Calculated properties

Q: What does HISS give for vanadium incorporated on the Si sublattice complexed with Cl incorporated on the C sublattice in 4H-SiC (on the hexagonal site of C and the hexagonal site of Si, net spin 2 μB at charge 0 and 3 μB at charge -1, in a metastable form at charge 0) (remark: the spin is unsure; depends on the cell's size; such values missed their lab check)?
A: The emission FWHM at 0 K for hole capture in charge state -1 is 0.51 eV.